Calculated properties

| Compound | Space group | Case | Functional | Result |
|---|---|---|---|---|
| molybdenum nitride Mo13N18 | P-62m | - | r2SCAN | magnetization M 0.0 μB per atom |
| palladium molybdenum sulfide PdMo13S26 | P-3 | - | HSE06+D3 | volume per atom 17 Å³ per atom |
| GdYSc3GaO6(O2)3 | P1 | - | r2SCAN | volume per atom 11 Å³ per atom |
| actinium rhodium germanide AcRh2Ge | Cmcm | - | r2SCAN | ρ 9.91 g/cm^3; energy above the convex hull of competing phases 210 meV per atom; cohesive energy 5.24 eV/atom; D(EF) 0.53 per eV per atom |
| BaSrCa4Ru8Si8 | Amm2 | - | r2SCAN | bulk modulus B 45 GPa |
| CaAu(BF4)F6 | P3 | - | HSE06 | calculated Eg^dir 4.52 eV |
| SrB2S4 | P2_1/c | - | the study of doping limits (r2SCAN, against HSE06's band edges) | n-type pinning energy below the CBM 1.63 eV; EF − EV at the p-type doping limit 0.16 eV; larger of the n-type and p-type doping limits 1.63 eV |
| AgTaF6 (silver hexafluorotantalate) | Ia-3 | - | r2SCAN+rVV10 | ρ 5.94 g/cm^3; energy above the convex hull of competing phases -36 meV per atom; cohesive energy 5.05 eV/atom |
| pyrochlore gadolinium pyrogermanate | - | compare: structure | LDA | calculated Kohn–Sham gap in the local-density approximation (LDA) 3.01 eV |
| gallium sulfide GaS2 | P-1 | - | r2SCAN+rVV10 | smallest splitting between the lowest and next conduction bands near the conduction band minimum 0.89 eV; minimum directional electron effective mass 0.21 m_e; electron effective mass in the heaviest direction 1.88 m_e; splitting between the spin-up and spin-down conduction band minima 0.00 eV; energy separation to the next conduction band at the CBM 1.23 eV; minimum VB1–VB2 splitting over states near the VBM 1.55 eV |
| BaRuRhGe2 | I-4m2 | - | revTPSS | volume per atom 20 Å³ per atom |
| cesium tantalum telluride Cs3TaTe4 | Pnma | (120) surface | r2SCAN+rVV10 | specific surface energy 0.3 J/m² |